DFT results

formula & space group & system & theory & remark & result \\
\hline
tetragonal BaYPdNiO$_{5}$ & P4mm & - & r2SCAN meta-GGA & - & DOS near E$_{F}$ (about ±0.2 eV) 0.284 states/eV per atom \\
tetragonal Al$_{3}$NbMo$_{4}$ & P4/mmm & (100)-plane biaxial strain: -1% & mTASK & - & DOS near E$_{F}$ (about ±0.2 eV) 0.503 states/eV per atom \\
monoclinic In$_{2}$SnGeTe$_{4}$ & P2/m & - & SOGGA & - & DOS near E$_{F}$ (about ±0.2 eV) 0.417 states/eV per atom \\
hexagonal LuNiPb & P6$_{3}$mc & - & TM & - & DOS near E$_{F}$ (about ±0.2 eV) 0.754 states/eV per atom \\
tetragonal TiAg & P4/mmm & - & DFT (PBEsol) & - & DOS near E$_{F}$ (about ±0.2 eV) 1.199 states/eV per atom; average v$_{F}$ 3.931 10⁵ m/s; VRH shear modulus G 40.17 GPa; Young's modulus (Voigt–Reuss–Hill average) 109.1 GPa; single-crystal elastic constant C11 158.1 GPa; single-crystal elastic constant C12 113.4 GPa \\
orthorhombic RePd$_{5}$ & Cmmm & (001)-plane biaxial strain: +1.2% & r2SCAN+SOC & - & DOS near E$_{F}$ (about ±0.2 eV) 0.844 states/eV per atom; strain-induced change in total energy 3.434 meV per atom; average in-plane normal stress (+ tensile, − compressive) 3.028 GPa \\
monoclinic Rh$_{3}$PtCu$_{4}$ & P2/m & with the lattice vectors of Co$_{3}$PtCu$_{4}$ & DFT (PBEsol) & - & DOS near E$_{F}$ (about ±0.2 eV) 0.757 states/eV per atom \\
Ta2CrMn & Fm-3m & - & WC & - & DOS near E$_{F}$ (about ±0.2 eV) 0.770 states/eV per atom; average v$_{F}$ 3.928 10⁵ m/s \\
trigonal Mn$_{2}$Rh$_{3}$Ge & P$\bar{3}$m1 & 6 GPa & HSE06 hybrid DFT & - & DOS near E$_{F}$ (about ±0.2 eV) 0.178 states/eV per atom; spin polarization around the Fermi energy 14.19 %; VRH shear modulus G 106.2 GPa; Young's modulus (Voigt–Reuss–Hill average) 273.8 GPa; single-crystal elastic constant C11 361.0 GPa; single-crystal elastic constant C12 147.0 GPa \\
orthorhombic Ti$_{3}$Nb$_{3}$Ge$_{4}$ & Amm2 & (001)-plane biaxial strain: -2% & r2SCAN meta-GGA & - & DOS near E$_{F}$ (about ±0.2 eV) 0.348 states/eV per atom; strain-induced change in total energy 13.01 meV per atom; average in-plane normal stress (+ tensile, − compressive) -6.484 GPa \\
orthorhombic MnFePtNi$_{5}$ & Amm2 & [100] axis strained uniaxially by +2% & HSE06 hybrid DFT & - & DOS near E$_{F}$ (about ±0.2 eV) 0.147 states/eV per atom; spin polarization around the Fermi energy 27.10 %; largest local spin magnetic moment μ$_{spin}$ 3.935 μ_B \\
tetragonal Cd$_{2}$Sn$_{2}$Se$_{3}$Te & P4mm & - & HSE06 hybrid DFT & - & DOS near E$_{F}$ (about ±0.2 eV) 0.087 states/eV per atom \\
FeCo4Ni3 & Pmm2 & - & r2SCAN meta-GGA & - & DOS near E$_{F}$ (about ±0.2 eV) 0.835 states/eV per atom; spin polarization around the Fermi energy -68.37 %; largest local spin magnetic moment μ$_{spin}$ 2.917 μ_B \\
monoclinic NiGe$_{2}$ & C2/m & - & HSEsol & - & DOS near E$_{F}$ (about ±0.2 eV) 0.252 states/eV per atom \\
tetragonal Co$_{5}$GaAs & P4/mmm & - & DFT (PBEsol) & doubtful: it relaxed to a cell whose proportions differ from the given one's by over 8% & DOS near E$_{F}$ (about ±0.2 eV) 1.273 states/eV per atom; spin polarization around the Fermi energy -73.11 %; largest local spin magnetic moment μ$_{spin}$ 1.541 μ_B \\
trigonal TiPt$_{2}$Si$_{6}$ & P$\bar{3}$m1 & - & r2SCAN meta-GGA & - & DOS near E$_{F}$ (about ±0.2 eV) 0.384 states/eV per atom \\
rhombohedral TaMoSi$_{2}$ & R$\bar{3}$m & - & DFT (PBEsol) & - & DOS near E$_{F}$ (about ±0.2 eV) 0.892 states/eV per atom; average v$_{F}$ 3.768 10⁵ m/s \\
tetragonal FeRh$_{2}$Al$_{4}$ & I4/mmm & - & vdW-DF & - & DOS near E$_{F}$ (about ±0.2 eV) 0.409 states/eV per atom \\
Rh6PdCu & C2/m & - & r2SCAN meta-GGA & - & DOS near E$_{F}$ (about ±0.2 eV) 1.328 states/eV per atom \\
tetragonal Sc$_{4}$RuCo & P4/mmm & - & DFT (PBEsol) & - & DOS near E$_{F}$ (about ±0.2 eV) 0.710 states/eV per atom; spin polarization around the Fermi energy -1.53 %; largest local spin magnetic moment μ$_{spin}$ 0.684 μ_B \\
trigonal PbGe$_{3}$C$_{2}$ & P3m1 & - & DFT-LDA & doubtful & DOS near E$_{F}$ (about ±0.2 eV) 0.130 states/eV per atom \\
tetragonal MnRu$_{3}$Ga$_{4}$ & P4/mmm & - & r2SCAN meta-GGA & - & DOS near E$_{F}$ (about ±0.2 eV) 0.619 states/eV per atom; spin polarization around the Fermi energy 1.00 %; largest local spin magnetic moment μ$_{spin}$ 3.047 μ_B \\
orthorhombic BaFeN$_{3}$ & Pmc2$_{1}$ & - & HSE06 hybrid DFT & - & DOS near E$_{F}$ (about ±0.2 eV) 0.130 states/eV per atom \\
Zr3NiO & Cmcm & -3% biaxial strain in the (001) plane, other dimensions held & r2SCAN meta-GGA & - & DOS near E$_{F}$ (about ±0.2 eV) 0.609 states/eV per atom; strain-induced change in total energy 38.06 meV per atom; average in-plane normal stress (+ tensile, − compressive) -13.38 GPa \\